Formula	Symmetry	Functional	ωp [eV]	Root-mean-square Fermi velocity [×10⁵ m/s]	ρ·λ [×10⁻¹⁶ Ω m²]	Smallest intraband plasma frequency [eV]	Maximum Drude plasma frequency [eV]	Electrical resistivity times electron mean free path (ρ·λ) for transport along the best axis [×10⁻¹⁶ Ω m²]
orthorhombic NbPdPt6	Fmmm, orthorhombic	DFT (r2SCAN)	3.93	3.87	14.1	3.20	4.99	10.2